compound, case, functional, shortest Ag-Ir distance from the solute [Å], Bader charge of the Ag solute [e], Voronoi volume of the Ag solute [Å³]
Ag at the Σ5 symmetric tilt grain boundary on the (210) plane with [001] tilt axis in fcc Ir, "preferred segregation site, areal solute density 1/0.83 nm⁻²", r2SCAN, 2.85, 0.22, 17.7